First-principles data

r²SCAN+rVV10 gives RbKCuTaSe4 in F222 an incompressibility of 22 GPa. r²SCAN+D4 gives Cu2BiSbS4 in P3m1 a density ρ of 5.85 g/cm^3 and a decomposition energy (negative if stable) of 76 meV atom⁻¹.